Computed values

NiCo(TeO₃)₂ (P2₁, monoclinic) by r2SCAN+U => largest atom-resolved magnetic moment 2.60 μB, saturation magnetic polarisation Js 0.08 T, energetic preference for ferromagnetism over the lowest-lying alternative ordering -1.7 meV per magnetic atom
AcBe₂F₇ (R3̄, rhombohedral) by r2SCAN+rVV10 => density ρ 5.46 g/cm³, decomposition energy (negative if stable) 77 meV atom⁻¹, E_coh per atom 5.67 eV per atom
TiMnRuIr (F-43m) by r2SCAN+rVV10 => magnetic moment 0.0 μ_B/atom
KAg₂BS₃ (P2/c, monoclinic) by DFT (r2SCAN) => volume 21 A^3/atom
K₃Ag₃As₂ (R3̄m, rhombohedral) by HSEsol => calculated energy band gap 1.7 eV
ScIBr2 (C2/m) by rev-vdW-DF2 => calculated energy band gap 2.3 eV
ZnBeGe₂N₄ (I4̄, tetragonal) by r2SCAN+rVV10 => density ρ 5.62 g/cm³, decomposition energy (negative if stable) 37 meV atom⁻¹, E_coh per atom 4.68 eV per atom
Ba₂LuBiO₆ (C2/m, monoclinic) by DFT (PBE) => calculated energy band gap 1.6 eV
Li4CaTe3 (R-3m) by DFT (PBE) => density ρ 3.68 g/cm³, E_coh per atom 3.15 eV per atom
FeSiO3(OH) (Pm) by DFT (r2SCAN) => bulk modulus 200 GPa
LaOsIrSi₂ (P4/nmm, tetragonal) by DFT (r2SCAN) => magnetic moment 0.0 μ_B/atom
Cu₂MoSe₄ (I4̄2m, tetragonal) by r2SCAN+rVV10 => volume 23 A^3/atom
KMnFeTe₃ (Cmcm, orthorhombic) by DFT (r2SCAN) => magnetic moment 0.0 μ_B/atom
ScNb₃O₆ (P6₃22, hexagonal) by DFT (r2SCAN) => calculated energy band gap 1.4 eV
Nb₂O₃I₄ (P2₁/m, monoclinic) by r2SCAN+rVV10 => calculated minimum direct energy gap 0.68 eV
CsMgI₃ (Pm3̄m, cubic) by an optimally tuned hybrid (PBE-based, with a spin-orbit correction) => calculated smallest vertical gap minus fundamental gap at the optimally tuned hybrid level 0.28 eV